Simulation summary

According to DFT (r2SCAN), neutral antisite P on the Sb sublattice (P_Sb) in InAlPSb (space group P3m1, trigonal) (36-atom cell) has a mean outward shift of the defect site's first shell of neighbours of -0.198 Å and a largest shift of a host atom of 0.224 Å.